- VMo2N3 (space group P-6m2), (11-20) in-plane biaxial strain of +1.6%: DFT-PBEsol V/N 9.6 Å³/atom
- In4Ga2P3Sb3 (space group P3m1): r2SCAN+rVV10 theoretical band gap 0.00 eV
- PbBi (space group C2/m), +1% uniaxial strain parallel to [100]: DFT-PBE N(E) within ~0.2 eV of EF 0.545 states/eV per atom, elastic strain energy 0.091 meV/atom, uniaxial stress σ (positive in tension) 0.092 GPa
- ZrNb2N3 (space group Immm): DFT-PBE V/N 11.2 Å³/atom
- TiSn2HfO8 (space group P-1): PW91 theoretical minimum direct energy gap 2.110 eV
- InGa2AlO6 (space group Cm): DFT-PBEsol (remark: doubtful) harmonic mean of the directional hole effective masses 4.200 mₑ
- NiPdCu2In2 (space group P-6m2): DFT-PBE theoretical band gap 0.00 eV
- Zr2N2S (space group P-3m1), +2.4% biaxial strain in the (11-20) plane, other dimensions held: DFT-PBEsol lowest q = 0 optical phonon frequency ν_opt (minus sign if imaginary) 148.0 cm⁻¹